Calculated properties

When a Ga atom (with a share of the trapped electrons; neighbours O at 1.92, 1.94 and 1.95 Å; nearest metal Zn at 2.51 Å; 1.69 Å from the defect) at an O vacancy holding one H (charge -1; as H on metal; the missing O was bonded to 1 Ga and 2 Zn; nearest metals Zn at 1.6 Å, Ga at 1.7 Å, Zn at 2.1 Å, Zn at 3.2 Å and Ga at 3.3 Å) in amorphous In-Ga-Zn oxide (In:Ga:Zn = 1:1:2) is calculated with LAK ΔSCF on r²SCAN geometries (remark: not checked against measurements; a learned potential made the glass; it may ionize in a larger cell; metals trap two of the electrons, and in HSE06 such forms are almost never as stable as charge +1; without the cell's charged background, about 0.2 eV higher per unit of positive charge), the ΔEB(Ga 2p) with respect to the pristine-film Ga average is -0.84 eV. We ran r²SCAN ΔSCF on an O atom (bonded to 3 Al at 1.81 to 1.99 Å and 1 Ta at 2.19 Å; 2.0 Å into the amorphous Al2O3 from the electrode's outer plane) in a stack of TaN(001)/a-Al₂O₃/TaN(001) stack (remark: atoms' shifts narrowly missed their lab check; one small model of the interface; the stack has a lower, rebuilt form; the oxide's binding energies are probably too high) and found that its O 1s CEBE (zero at EF, scale calibrated to one measured line) is 532.29 eV. We ran r²SCAN with half a core hole on an O atom (neighbours Zn at 1.94 Å (which has 4 O), Ga at 1.99 Å (4 O), In at 2.10 Å (4 O), Zn at 2.11 Å (5 O); 2.41 Å from the defect) at an O vacancy (charge +2; the missing O was bonded to 1 In, 1 Ga and 1 Zn; nearest metals Zn at 2.5 Å, In at 2.8 Å, Ga at 2.9 Å, Ga at 3.2 Å and Zn at 3.3 Å) in amorphous In-Ga-Zn oxide (In:Ga:Zn = 1:2:1) (1 eV broadening, energy scale calibrated to ZnO's measured peak) (remark: such values missed their lab check; a learned potential made the glass) and found that its oxygen K-edge XAS onset (0.25 Mb cross-section threshold) is 531.86 eV, its E_centroid (O K-edge XAS, 528–548 eV) is 538.94 eV, its E_peak (O K-edge XAS, peak 1 of 2) is 535.4 eV and its position of the 2nd of 2 oxygen K-edge absorption peaks is 542.6 eV. When a free-standing 1.66 nm thick (101) film of IrSi (Pnma) (24 atomic layers, both faces Ir-terminated and cut 0.21 Å above the next Si layer, 300 K, current along [010]) is calculated with RPBE on rescaled r²SCAN geometries (remark: not checked against measurements; functionals differ widely on its moments), the ballistic conductance per width G/W at -0.2 eV relative to the Fermi level is 11.4 G₀/nm, the ballistic conductance per width G/W at -0.1 eV relative to the Fermi level is 13.9 G₀/nm, the ballistic conductance per width G/W at +0.1 eV relative to the Fermi level is 13.0 G₀/nm and the ballistic conductance per width G/W at +0.2 eV relative to the Fermi level is 12.8 G₀/nm. We ran transition-state theory on RPBE with PBEsol's prefactor on a single Ti adatom at a close-packed step of V(110) (remark: the same calculation in r2SCAN+rVV10 missed its lab check on barriers) and found that its terrace hopping rate per path at 25 °C is 1.2e+11 s⁻¹. When Zr at the (10-13)[1-210] symmetric tilt grain boundary in hcp Ru (one solute atom per 0.67 nm²) is calculated with DFT-r2SCAN (remark: this method missed its lab check), the E_seg,min (from a bulk Ru substitutional site, negative if bound) is -0.98 eV. When a Zn atom (bonded to 4 O; to 5 O without the defect; 2.22 Å from the defect) at interstitial H (charge +1; as a hydroxyl; nearest metals Zn at 2.2 Å, Zn at 2.4 Å, Ga at 2.4 Å, In at 2.7 Å and Zn at 2.8 Å) in amorphous InGaZnO_x (In/Ga/Zn molar ratio 1/3/6) is calculated with DFT-r2SCAN (remark: such values missed their lab check; a learned potential made the glass), the C_Q(⁶⁷Zn) is 17.5 MHz and the electric-field-gradient (EFG) asymmetry η is 0.46. We ran optB88-vdW//rev-vdW-DF2 on RuF₅(ads) → RuF₄(ads) + F(ads) over F-precovered (10.3 per nm²) Ru/Si-terminated RuSi(110) of the CsCl type (lateral cell area: 0.97 nm²) (remark: the same calculation in rev-vdW-DF2 missed its lab check on clean surfaces' barriers; the layer has a lower arrangement that the search missed; the surface itself rearranges; counts from the reactant's rearranged layer; the top may be too high, as its layer is in a higher form than the reactant's; the search may have missed a lower arrangement of the layer; may include a further rebuilding of the surface; the layer is metastable; any barrier to entering the layer is left out; no saddle was found on the path) and found that its barrier along the proposed path, relative to the gas-phase reactant is -3.77 eV. We ran optB88-vdW on rev-vdW-DF2 geometries on an ordered monolayer of the carboxylic acid C19H38O2 (R-COOH → RCOO* + ½ H2, R = octadecyl) on bare Nb(110) surface (packing density 5.21 molecules/nm², 2 per supercell) (remark: not checked against measurements; a carboxylate has bent over, and binds through its carbon too) and found that its energy of reaction per attached molecule starting from the unfunctionalised substrate and the gas (negative if downhill) is -5.06 eV. When the band of the Si-O stretch of O bonded to La and Si (the higher in wavenumber of 2 such; one mode per cell) at the reacting site after the step La-O-H* + Hf(NMe2)4 → La-O-Hf(NMe2)3* + HNMe2 (earlier: LaCp3 binds at O-H and loses Cp as CpH, then H2O replaces the grafted group's Cp with OH, releasing CpH (twice)) on SiO₂(101) (α-cristobalite, 4.9 single silanols/nm²) (A_cell = 1.6 nm²) is calculated with DFT-PBEsol (remark: not checked against measurements; another conformer than in r2SCAN+rVV10; other bonds also changed, which the equation doesn't show; the product may have lower forms), the IR intensity per cell with the field normal to the surface is 25 km/mol. We ran r²SCAN+rVV10//rev-vdW-DF2 on Rh(CH₂CHCH₂)(CO) on Al/Rh-terminated RhAl(110) in the presence of preadsorbed AlCl (4.9 × 10¹⁴ cm⁻²) (lateral cell area: 1.01 nm²) (remark: the same calculation in rev-vdW-DF2 missed its lab check on clean surfaces; an adsorbed state may be short-lived) and found that its ΔEf [Rh(s), CH₄(g), H₂O(g), H₂(g) reference] is 3.59 eV and its change in E_ads with respect to the pristine surface (positive = less strongly bound) is -0.23 eV. We ran HSE06 ΔSCF on r²SCAN+rVV10 geometries on a C atom (in C2H6In; bonded to 3 H and In; one of 2 alike) of reacted InMe3 (split into C2H6In (on O) and CH3 (on Al)) on clean amorphous Al₂O₃ surface (0.90 nm⁻² coverage) (remark: not checked against measurements; one small patch, and a learned potential made the glass; other products may be lower) and found that its C 1s binding energy shift with respect to C bound to 3 H and one In in gaseous trimethylindium is 0.04 eV. When SiF₃CH₃* on Si-terminated HfSi(210) (cell axes b < c < a) is calculated with r²SCAN+rVV10//rev-vdW-DF2 (remark: the same calculation in rev-vdW-DF2 missed its lab check on binding energies), the adsorption free energy in the harmonic approximation at 200 °C and 10 Pa is 0.51 eV, the adsorption free energy in the harmonic approximation at 300 °C and 10 Pa is 0.74 eV and the adsorption free energy in the harmonic approximation at 400 °C and 10 Pa is 0.97 eV. When a Ga atom (bonded to 5 O; 3.91 Å from the defect) (the lower in coupling of 2 such) at an O vacancy holding two H (charge +2; as one H on metal and a hydroxyl; the missing O was bonded to 1 In and 2 Ga; nearest metals Ga at 1.9 Å, In at 2.1 Å, Ga at 2.5 Å, In at 3.1 Å and Ga at 3.5 Å) in amorphous In-Ga-Zn oxide (In:Ga:Zn = 2:3:1) is calculated with LAK on r²SCAN geometries (remark: such values missed their lab check; a learned potential made the glass), the ⁷¹Ga C_Q is -13.9 MHz. We ran r²SCAN on HSE06 geometries on P on Si's site next to P on Si's site in ZrSiO4 (I41/amd) (charge +1, spin 1/2, about Cs symmetry, nucleus: O with 1 Si at 1.61 Å and 2 Zr at 2.18 to 2.21 Å, 2.18 Å from the atom with the most spin) (remark: this charge is never the stable one) and found that its atomic spin population (Voronoi partitioning) is 0.032 electrons. We ran DFT-r2SCAN on a Zn atom (bonded to 4 O; 2.75 Å from the defect) at interstitial H (charge -1; as a hydroxyl; nearest metals Ga at 2.4 Å, Ga at 2.7 Å, Ga at 2.7 Å, Zn at 2.7 Å and Zn at 2.7 Å) in amorphous InGaZnO_x (In/Ga/Zn molar ratio 1/3/2) (remark: such values missed their lab check; a learned potential made the glass; metals trap two of the electrons, and in HSE06 such forms are almost never as stable as charge +1; includes a lasting rearrangement of the glass) and found that its C_Q(⁶⁷Zn) is 15.2 MHz and its electric-field-gradient (EFG) asymmetry η is 0.47. We ran DD-r²SCAN on the As–H complex (As_C–Hᵢ) in cubic diamond (carbon) (μ_tot(q = +1) = 1 μB, μ_tot(q = 0) = 0 μB, q = 0 in a metastable atomic configuration) (remark: the pair isn't bound at some charges) and found that its (+1/0) level relative to the valence band maximum is 2.94 eV and its (+1/0) level's depth below the conduction band minimum is 2.65 eV. When a Zn atom (bonded to 4 O; to 5 O without the defect; 2.26 Å from the defect) at an O vacancy holding two H (charge +2; as one H on metal and a hydroxyl; the missing O was bonded to 1 Ga and 3 Zn; nearest metals Ga at 1.7 Å, Zn at 2.3 Å, Zn at 2.8 Å, Zn at 3.0 Å and Zn at 3.4 Å) in amorphous Ga-Zn oxide (Ga:Zn = 1:2) is calculated with LAK on r²SCAN geometries (remark: such values missed their lab check; a learned potential made the glass), the C_Q(⁶⁷Zn) is -28.4 MHz. When an ordered monolayer of the carboxylic acid C7H6O2 (R-COOH → RCOO* + ½ H2, R = phenyl) on adsorbate-free ZrN(100) (packing density 3.82 molecules/nm², 2 per supercell) is calculated with rev-vdW-DF2, the mean number of surface anchoring bonds is 2 per molecule and the average O(molecule)–Zr(surface) bond distance is 2.20 angstrom. We ran DFT-r2SCAN on Be diffusion via vacancies in MoP (molybdenum phosphide) (P6̄m2) (substitutional on the P site, paired with V_P) (remark: this method missed its lab check) and found that its activation energy of diffusion at a fixed vacancy concentration is 2.13 eV. When Fe substituting for Al (Fe_Al) in B3 aluminum phosphide (neutral charge state, spin moment 5 μB, defect density 1×10²⁰ cm⁻³) is calculated with HSE06 (partly with r²SCAN force constants) + T-matrix and Boltzmann transport (remark: the same calculation in r2SCAN missed its lab check; leaves out scattering by the defect's spin or reorientation), the κ_lat at 300 K with the defects modeled as pure mass disorder is 75.5 W m⁻¹ K⁻¹ and the phonon thermal conductivity at 300 K with defect-induced force-constant changes but no mass difference is 85.5 W m⁻¹ K⁻¹. When an F atom (bonded to N; one of 3 alike) of intact adsorbed NF3 on bare (0001)-oriented β-Si₃N₄ surface (0.67 nm⁻² coverage) is calculated with r²SCAN on r²SCAN+rVV10 geometries (remark: the surface is metastable, as it has a lower form; at best metastable, as a reacted form is lower; less sure, as electrons probably drifted into a level that the hole pulls down), the Bader atomic charge q(F) in the core-hole final state, hole charge counted is 0.21 e and the screening electrons gained by the adsorbate with the core hole (Bader count, which overstates charge transfer) is 0.49. We ran r²SCAN+rVV10 on the reaction Co(CH3)* + F* + Al(CH3)3(g) → Co(CH3)2* + AlF(CH3)2(g) at a top Co atom (originally bonded to 5 F) on CoF₂(110) facet (A = 1.25 nm² per surface cell) (remark: not checked against measurements) and found that its reaction energy of the ligand's uptake is 0.68 eV. We ran DFT-r2SCAN on LiF (lithium fluoride) (Fm3̄m) (sheared along [112̄] on (111), cell otherwise free to relax) (remark: past the first instability in r2SCAN) and found that its Li-F bond length (most elongated bond of this type) under a shear strain of 42% is 2.350 angstrom, its Li-F bond length (most elongated bond of this type) under a shear strain of 45.5% is 2.389 angstrom and its Li-F bond length (most elongated bond of this type) under a shear strain of 49% is 2.430 angstrom. When Cr at the coincidence boundary between Ru (0001) and trigonal α-quartz SiO₂ (0001) terminated by O (interfacial solute density of one atom per 0.82 nm², 13:4 surface cells in coincidence at 13.9°, SiO₂ side strained by -0.9% and -0.9%) is calculated with DFT-PBEsol (remark: the same calculation in r2SCAN missed its lab check; an idealized interface, with no sites tried inside the SiO2; the fracture surfaces are metastable; the bare oxygen-rich face may have a lower form), the effect of solute on work of separation, per solute atom, Rice-Wang (positive = cohesion-enhancing, negative = embrittling), Ru-side fracture surface carrying the solute is 0.56 eV. We ran r²SCAN + Landauer transport on the bcc-Mo Σ5 (001) twist grain boundary containing Mn (on Mo sites, solute coverage 1.01 atoms/nm²) (remark: this method missed its lab check on pure metals' clean boundaries; what a magnetic solute adds depends strongly on the functional; the functionals differ on the solute's moment; may not be converged) and found that its ΔγGB (specific resistance change from the clean GB) is 0.010 fΩ m², its ASR (area-specific resistance) is 1.13 fΩ m², its average probability of electron reflection is 58.3 % and its conductance per area from the Landauer formula is 0.5156 ×10¹⁵ S/m². When perovskite BaTiO₃ with 2 K at Ba sites and 2 Nb at Ti sites among 8 formula units (single SQS, relaxed to zero stress) is calculated with r²SCAN+rVV10 (remark: not checked against measurements), the formation energy relative to 0.75 perovskite BaTiO₃ + 0.25 perovskite KNbO₃ is 40.9 meV per formula unit. We ran DD-PBE0 on HSE06 geometries on W on Hf's site next to Y on Hf's site in HfZrO4 (Pc) (polar orthorhombic phase, Hf and Zr in alternate (001) planes, charge 0, spin 1/2, about C1 symmetry, nucleus: W with 7 O at 1.89 to 2.25 Å, part of the defect and with the most spin) and found that its atomic spin population (Voronoi partitioning) is 0.737 electrons. When O-doped 2H-MoSe₂ (P63/mmc) with 1% of Se sites substituted (3.2×10²⁰ cm⁻³) (neutral dopants periodically arranged in the layered bulk, cell fixed to the undoped r2SCAN+rVV10 one, spin-orbit interaction omitted) is calculated with LAK on r²SCAN+rVV10 geometries (remark: not checked against measurements), the ratio of free-carrier concentration in the host bands to dopant concentration is 0.00. When an O atom (bonded to 4 Zn; 3.71 Å from the defect) at interstitial H (charge -1; as a hydroxyl; nearest metals Zn at 2.2 Å, Zn at 2.3 Å, Zn at 2.4 Å, Zn at 2.4 Å and Zn at 2.5 Å) in amorphous InZnO_x (In/Zn = 1/5) is calculated with LAK on r²SCAN geometries (remark: such values missed their lab check; a learned potential made the glass; metals trap two of the electrons, and in HSE06 such forms are almost never as stable as charge +1; includes a lasting rearrangement of the glass), the oxygen-17 quadrupolar coupling C_Q is 1.78 MHz. We ran PBEsol ΔSCF on r²SCAN geometries on the Sc–vacancy complex (Sc_Mg–V_O) in rock-salt magnesium oxide (charge +1, atom: Sc with 5 O at 2.10 Å, part of the defect) (remark: such values missed their lab check, which had only other elements) and found that its Sc 2p XPS chemical shift vs. Sc on the Mg site (q = +1) is -0.64 eV. When an O atom (neighbours Zn at 1.95 Å (which has 4 O), Zn at 2.18 Å (5 O), Zn at 2.21 Å (5 O), In at 2.29 Å (6 O)) in amorphous In-Ga-Zn oxide (In:Ga:Zn = 5:1:6) (defect-free, quenched sample 5, 1 eV broadening, energy scale calibrated to ZnO's measured peak) is calculated with r²SCAN with half a core hole (remark: not checked against measurements; a learned potential made the glass), the maximum cross-section σ_max of the 1st of 4 O K-edge absorption peaks is 1.03 Mb, the σ_abs at O K-edge peak 2 of 4 is 1.10 Mb, the σ_peak (O K-edge XAS, peak 3 of 4) is 0.89 Mb and the cross section at the 4th of 4 maxima in the O K-edge XANES is 0.39 Mb.